DFT results

Q: What does HSE06+D3 give for As4Te3S3 (space group Cm)?
A: The calculated Eg^dir is 1.376 eV.

Task: estimate the HSE result for SrAg2SnS4 (space group #23) (uniaxially strained by -2.4% along [010]).
Answer: calculated Eg^dir 2.016 eV

Q: What does HSE06@PBE give for NaMgSb (space group #129) (uniaxially strained by +1% along [110])?
A: The calculated Eg^dir is 1.743 eV.

Q: What does mTASK give for In5AlSb3As3 (space group #156) (same cell size and shape as Ga5AlSb3As3)?
A: The calculated Eg^dir is 0.800 eV.